DFT results

Task: estimate the DFT-LDA result for a scandium-for-calcium substitution (ScCa) in CaB₂S₄ [Cccm] (substituted fraction x = 1/6).
Answer: net μ_spin per cell 0.901 Bohr magnetons and largest local magnetic moment (spin contribution) 0.470 Bohr magnetons

Q: What does HSE12s give for Si substituting for P (next to 1 La, 2 Sc and 3 Y) in LaY2ScP4 [P2/m] (1 in 16)?
A: The DOS within ~0.4 eV of EF is 0.171 states/eV per atom.

Task: estimate the HISS+SOC result for Ga₂SnTe (110) [I-42d] (10.9 Å slab).
Answer: calculated smallest direct gap 1.113 eV

Task: estimate the GW (G₀W₀@r2SCAN) result for Pb₃SSe₂ [C2/m].
Answer: calculated band gap 0.75 eV

Task: estimate the PET-OMat-S (machine-learned potential) result for TiTaC [P3m1] (remark: without LO-TO splitting).
Answer: highest Γ-point phonon frequency 614 1/cm

Task: estimate the DFT (PBEsol) result for RhPd₈ (110) [I4/mmm] (5.8 Å slab).
Answer: calculated band gap 0.00 eV

Task: estimate the MACE-MPA-0 (machine-learned potential) result for PtSbSe [Pmn2₁].
Answer: ΔEf -0.44 eV atom⁻¹

Q: What does r2SCAN meta-GGA give for an antimony-for-selenium substitution (SbSe) in Fr₃TeSe [P3] (substituted fraction x = 1/6)?
A: The energy of substitution is 1.77 eV.

Q: What does rev-vdW-DF2 give for Pb substituting for Sb in BaRh2Sb [R-3m] (1 in 8) (remark: doubtful: it includes the strain energy of another functional's geometry)?
A: The energy of substitution is 1.11 eV.

Task: estimate the DFT (PBEsol) result for NaLiV₂Se₄ [C2/m].
Answer: volume per atom 17.4 Å³ per atom

Task: estimate the HSE06 hybrid DFT result for CdGa₂GeO₆ [C2/c].
Answer: calculated smallest direct gap 3.539 eV

Q: What does HSE06 hybrid DFT give for AgAlO₂ (110) [I-42d] (5.2 Å slab)?
A: The calculated smallest direct gap is 2.986 eV.

Task: estimate the HSE06 hybrid DFT result for CoPd₂Cu₃Sn₂ [Pmmm].
Answer: calculated band gap 0.00 eV

Q: What does HISS give for a phosphorus-for-oxygen substitution (PO) (site 1 of 2) in Pb₂SeO₄F₂ [C2/c] (substituted fraction x = 1/16)?
A: The calculated max. energy gap near EF is 2.434 eV, the calculated HOMO-LUMO gap is 2.434 eV, the net μ_spin per cell is 1 Bohr magnetons and the largest local magnetic moment (spin contribution) is 0.466 Bohr magnetons.

Q: What does r2SCAN+D4 give for the (100) surface of LaAgOSe [P4/nmm] (10.2 Å film)?
A: The surface energy γ is 1.05 J/m2.

Task: estimate the HSE06 hybrid DFT result for a tin-for-thallium substitution (SnTl) in Y₃Tl [R-3m] (+0.75% biaxial strain in the (111) plane, 1/9 doping).
Answer: energy of substitution -0.85 eV

Task: estimate the HSE06 hybrid DFT result for Li₃As (0001) [P6₃/mmc] (7.8 Å slab).
Answer: calculated band gap 1.84 eV

Task: estimate the BEEF-vdW result for a cobalt-for-nickel substitution (CoNi) in Ti₃Ni [Pm-3n] (substituted fraction x = 1/8).
Answer: energy of substitution 0.24 eV

Task: estimate the SevenNet-0 (machine-learned potential) result for GdYNb₂O₈ [I-4m2].
Answer: Voigt–Reuss–Hill shear modulus 26.12 GPa, polycrystalline Young's modulus (Hill) 73.02 GPa, highest zone-center phonon frequency of the computed cell 876.3 1/cm, ΔH_mix relative to GdNbO₄ (I41/amd) and YNbO₄ (I41/amd) 0.534 meV per atom, ν (Hill average) 0.398 and polycrystalline longitudinal sound velocity 5.519 km/s

Task: estimate the HSE12 result for Hf₂Co₂Zn (100) [Immm] (8.0 Å slab).
Answer: electron work function 4.32 eV

Task: estimate the DFT (PBEsol) result for SiN2 [Pa-3].
Answer: calculated max. energy gap near EF 5.095 eV and calculated HOMO-LUMO gap 5.095 eV

Task: estimate the r2SCAN meta-GGA result for a neutral nitrogen vacancy (VN) (site 4 of 6) in InGa₃Al₂N₆ [P3m1] (36-atom simulation cell).
Answer: mean outward displacement of first-shell atoms from the defect site -0.015 Å and max. displacement of host atoms 0.038 Å

Task: estimate the r2SCAN meta-GGA result for RbIrTe₂ (11-20) [R-3m] (6.2 Å slab).
Answer: electron work function 3.31 eV

Q: What does HSE06 hybrid DFT give for CoAu₂AgIn (11-20) [P3m1] (6.5 Å slab)?
A: The magnetization M is 0.42 μB/atom.

Q: What does DFT-LDA give for a neutral nickel-on-iridium antisite (NiIr) in ScIr₂NiB [P4/mmm] (30-atom supercell, referenced to the pure elements) (remark: doubtful: it includes the strain energy of another functional's geometry)?
A: The energy of formation is 0.61 eV.

Task: estimate the MACE-MPA-0 (machine-learned potential) result for Y₇CoIrTe₂ [Cm].
Answer: ΔEf -0.78 eV atom⁻¹

Q: What does PET-OMat-S (machine-learned potential) give for a bismuth-for-tellurium substitution (BiTe) (site 4 of 5) in Hg₅ZnSeTe₅ [P1] (substituted fraction x = 1/15)?
A: The energy of substitution is 1.17 eV.

Task: estimate the r2SCAN meta-GGA result for the (10-10) surface of Hf3Au2CuAl3 [P-62m] (11.6 Å film).
Answer: DOS within ~0.2 eV of EF 0.580 states/eV per atom

Task: estimate the r2SCAN meta-GGA result for an yttrium-for-niobium substitution (YNb) in palmierite-type Ba₃Nb₂O₈ (substituted fraction x = 1/4) (remark: doubtful: it includes the strain energy of another functional's geometry).
Answer: energy of substitution 5.53 eV

Task: estimate the vdW-DF3-opt2 result for W substituting for Hf in HfZrV4 [F-43m] (1 in 4).
Answer: energy of substitution -0.11 eV

Q: What does PET-OMat-S (machine-learned potential) give for SnGe₅Si₅C [Cm]?
A: The polycrystalline longitudinal sound velocity is 5.629 km/s, the speed of sound (shear waves, polycrystal) is 3.287 km/s and the θD from elastic constants is 393.0 K.

Task: estimate the HSE12+SOC result for Ba₂MgF₆ (10-10) [P-3m1] (5.0 Å slab).
Answer: CBM depth below vacuum 0.51 eV